DFT results

Compound; Symmetry; System; Method; Remark; Result; observed
trigonal MgCd2O3; P3m1, no. 156; (11-20) surface plane, 5.2 Å slab; HSE06; -; calculated energy gap 2.5 eV; -
trigonal Si3Ge2Sn; P3m1, no. 156; -; PBEsol; -; "a-axis lattice constant 4.027 angstrom; lattice constant c 19.78 angstrom"; -
SnGeSiN4; -; (100) surface slab, slab thickness of about 14 Å, indexed in the ordered cell, Sn atoms nearest the surface replaced with Zr; PBEsol; -; calculated energy gap 0.0 eV; -
AuGa2; -; (111) surface slab, ~14 Å thick, outermost Ga replaced by In; PBEsol; -; "⟨d_NN⟩ 2.649 angstrom; separation of the outermost nuclei along the surface normal 13.02 angstrom; distance from a substituted site to the nearest host atom in the film 2.764 angstrom"; -
orthorhombic Si2CGe; Pmn21, no. 31; -; MACE-MPA-0 (machine-learned potential); doubtful: it relaxed to a cell whose proportions differ from the given one's by over 8%; formation energy from the elements 0.2 eV atom⁻¹; -
GaAlAs2; P1; Si substituting for Ga (site 1 of 3), 1 in 6; LDA; -; "calculated largest energy gap near the Fermi level 0.628 eV; calculated ε(lowest unoccupied) − ε(highest occupied) 0.000 eV"; -
WMo3Se4Te4; P3m1; neutral Te vacancy (site 3 of 4), 36-atom cell, from the pure elements; r2SCAN; doubtful: it includes the strain energy of another functional's geometry; E_form 2.4 eV; -
cubic ScLiSn; F-43m, no. 216; neutral scandium vacancy, 24 atoms per supercell; PBE; -; density of states within about 0.4 eV of the Fermi energy 0.399 states/eV per atom; -
PdNi; R-3m; -; PBEsol; -; "density of states within about 0.4 eV of the Fermi energy 1.485 states/eV per atom; spin polarisation in the vicinity of the Fermi level -58.42 %; maximum local spin moment 0.772 Bohr magnetons"; -
Ge2Si9C; P3m1; Bi substituting for Ge (next to 3 C and 1 Si), 1 in 6; vdW-DF; doubtful: the average over energy may be far from the value at the Fermi level itself, and can even change the other way; density of states within about 0.4 eV of the Fermi energy 0.097 states/eV per atom; -
ordered Ge0.5Si0.5CrSe3; -; two-dimensional crystal; HSE06; -; maximum local spin moment 3.266 Bohr magnetons; -
orthorhombic ordered Ge0.5Si0.5O2; Cmmm, no. 65; (100) surface plane, 12.3 Å slab; PW91; -; calculated min. direct gap 2.573 eV; -
WPBr; R3m; -; PBE+D3(BJ); -; bulk modulus B_0 68 GPa; -
rhombohedral InAlS3; R3c, no. 161; (11-20) surface plane, 6.4 Å slab; LDA; -; electron affinity 5.1 eV; -
periclase (magnesium oxide); -; (001) surface plane, 8.4 Å slab; r2SCAN; doubtful: it includes the strain energy of another functional's geometry; surface formation energy 1.1 J/m²; surface energy 1.2 J/m² ((001) face, extrapolated to 0 K)
CdHgZnTe3; Imm2; -; PET-OMat-S (machine-learned potential); -; bulk modulus B_0 36 GPa; -
tetragonal dizirconium silicide (Zr2Si); I4/mcm, no. 140; (101) surface plane, 6.2 Å slab; MACE-MPA-0 (machine-learned potential); -; surface formation energy 1.9 J/m²; -
InSbTe3; -; As substituting for Te (next to 3 In and 3 Sb) in a sheet, 1 in 12; PBE+D3(BJ); doubtful: it includes the strain energy of another functional's geometry; substitution energy E_sub 0.8 eV; -
NbRu2Al; Fm-3m; (110) surface, 8.6 Å film; PBEsol; -; density of states within about 0.2 eV of the Fermi energy 0.563 states/eV per atom; -
orthorhombic Fe3CoPdNi; Amm2, no. 38; (010) surface plane, 3.6 Å slab; PBEsol; -; net spin moment 1.9 Bohr magnetons per atom; -
orthorhombic FeCo2NiB4; Amm2, no. 38; -; WC; -; "density of states within about 0.4 eV of the Fermi energy 0.490 states/eV per atom; spin polarisation in the vicinity of the Fermi level -4.87 %; maximum local spin moment 0.651 Bohr magnetons"; -
trigonal ordered Mg0.125Cd0.25Zn0.625O; P3m1, no. 156; neutral zinc vacancy (site 3 of 5), 48 atoms per supercell; PBEsol; doubtful: the moment doesn't fit the electron count, so bands are partly filled on this k-mesh; "net spin magnetisation per cell 1.135 Bohr magnetons; maximum local spin moment 0.262 Bohr magnetons"; -
monoclinic ordered In0.5Ga0.5P0.5As0.5; Cm, no. 8; silicon at the phosphorus position (next to 2 Ga and 2 In), 16.7% Si-doped; PBE; -; "a-axis lattice constant 13.70 angstrom; b lattice parameter 4.116 angstrom; lattice constant c 11.81 angstrom; mean dopant–neighbour distance over the 4 closest atoms 2.512 angstrom; relative change in mean atomic volume 0.410 %"; -
hexagonal-diamond germanium; P63/mmc, no. 194; (10-10) surface plane, H-passivated thin film, t = 3.5 Å; r²SCAN+rVV10; -; electron affinity 3.3 eV; -
rhombohedral SrHfSbBi; R3m, no. 160; (11-20) surface plane, 6.4 Å slab; PBEsol; -; electron work function 3.6 eV; -
NbWTe3Se; -; sheet; MACE-MPA-0 (machine-learned potential); -; ΔE_mix vs. isostructural 2D NbWSe4 and 2D NbWTe4 12.26 meV per atom; -
LiInW2O6; Fm-3m; -; RPBE; doubtful: it includes the strain energy of another functional's geometry; formation energy from the elements -1.6 eV atom⁻¹; -
rhombohedral ordered Ga0.5Al0.5As0.25Sb0.75; R3m, no. 160; neutral antimony vacancy (site 3 of 3), 32-atom cell, μ_i = μ_i(pure element); PBEsol; -; E_form 3.0 eV; -
schafarzikite-type zinc antimonite; -; aluminum at the zinc position, 1 of 4 replaced; r2SCAN; doubtful; "net spin magnetisation per cell 0.278 Bohr magnetons; maximum local spin moment 0.005 Bohr magnetons"; -
AgCuBr2; P3m1; -; PBE; without LO-TO splitting; highest optical phonon frequency at Γ 156 cm⁻¹; -
trigonal ordered Mg0.5Zn0.5S0.75Se0.25; P3m1, no. 156; -; HSE06@PBE; -; "calculated largest energy gap near the Fermi level 3.041 eV; calculated ε(lowest unoccupied) − ε(highest occupied) 3.041 eV"; -
FeB-type TiSi; Pnma; -; optB86b-vdW; -; density of states within about 0.2 eV of the Fermi energy 0.300 states/eV per atom; -